Simulation summary

With DFT-PBEsol, we obtain for orthorhombic Fe3PtNi4 (space group Cmmm, no. 65) a ΔE_f of -0.09 eV/atom. Calculations on Pd substituting for Hf in Hf2S (space group P63/mmc) (6.25% Pd) with r2SCAN+SOC yield an average DOS within approximately ±0.4 eV of the Fermi level of 0.428 states/eV per atom. With DFT-HSE06, we obtain for the P_O defect (5-fold site) in rhombohedral Sr3V2O8 (space group R-3m, no. 166) (1 in 32) an a-axis lattice constant of 5.819 Å, a lattice constant c of 19.97 Å, an average distance from the dopant site to its nearest neighbor of 2.228 Å and a ΔV_atom/V_atom of 4.188 %. With PBEsol+DMFT, we obtain for Re substituting for Mn in TiMn2Al (space group P4/mmm) (1 in 16) a maximum long-time d-shell magnetic moment in the paramagnetic phase of 1.551 μ_B and a maximum instantaneous local moment of a d shell of 2.396 μ_B. With DFT-HSE06, we obtain for rhombohedral Zn5SSe3Te (space group R3m, no. 160) a theoretical direct gap E_g,dir of 1.283 eV. With rVV10, we obtain for the (110) surface of NbCr (space group Pm-3m) (4.3 Å film) an average DOS within approximately ±0.2 eV of the Fermi level of 1.395 states/eV per atom, a spin polarisation in the vicinity of the Fermi level of -5.37 % and a largest atomic spin magnetic moment of 1.463 μ_B. With PBEsol+D3(BJ), we obtain for a (001) slab of tetragonal AlP (space group P4_2/mnm, no. 136) (3.9 Å film) an ionization energy of 6.19 eV. Calculations on Zn substituting for Mn in tau-MnAl (space group P4/mmm) (1 in 16) with DFT-PBEsol yield a substitution energy of 0.52 eV. Calculations on W substituting for In in rock-salt InP (space group Fm-3m) (1 in 16) with DFT-PBEsol yield a substitution energy of 0.29 eV. With DFT-HSE06, we obtain for CaMgAgInSe4 (space group I-4) a Debye temperature derived from elastic moduli of 173.2 K. With DFT-PBEsol, we obtain for the neutral V_Y defect in tetragonal Mg2YPd3 (space group P4/mmm, no. 123) (24-atom cell) an average DOS within approximately ±0.4 eV of the Fermi level of 0.409 states/eV per atom. Calculations on orthorhombic FeNiB (space group Pnma, no. 62) with PET-OMat-S (machine-learned potential) yield a bulk modulus B_0 of 221 GPa.